First-principles data

Crystal & Case & Functional & Average Ir–O bond length [Å] & Closest approach of carbon and hydrogen atoms in different molecules [Å] & Closest approach of oxygen and hydrogen atoms in different molecules [Å] & Shortest intermolecular d(H···H) [Å] \\
\hline
solid Ir(C9H15O2)3 (C9H15O2 has SMILES CCCCC(C(C)=O)=C(C)[O-]) & molecular crystal, space group P-1, 2 formula units per primitive cell, hypothetical packing copied from the Co analogue & rev-vdW-DF2 & 2.011 & 2.62 & 2.37 & 2.14 \\